Compound & Case & Method & Remark & Piezoelectric coupling coefficient k$_{t}$^2 [%] \\
\hline
wurtzite Zn$_{0.67}$Mg$_{0.33}$O:Y with 8.33% cation-site substitution and 4.17% of cation sites vacant for charge compensation & 0 GPa, Zn$_{26}$Mg$_{16}$Y$_{4}$O$_{48}$ quasirandom supercell, single configuration & DFT-PBEsol & not checked against measurements & 12.9 \\